Calculated properties

Task: estimate the ωB97M-V/SMD//B3LYP-D4 with no outer waters result for [Sr(C<sub>2</sub>H<sub>7</sub>O<sub>7</sub>P<sub>2</sub>)(H<sub>2</sub>O)<sub>7</sub>]⁺(aq) (capped square antiprismatic, singlet, ligand bound by 2 phosphoryl O, protonated at alcohol O and phosphoryl O ×3; ligand, in any protonation state: 1-hydroxyethane-1,1-diphosphonate).
Answer: intrinsic atomic orbital charge on Sr 1.77 e, intrinsic atomic orbital charge on the 1-hydroxyethane-1,1-diphosphonate ligand -0.80 e, mean intrinsic atomic orbital charge per water ligand 0.00 e and intrinsic atomic orbital charge on the most positive H 0.448 e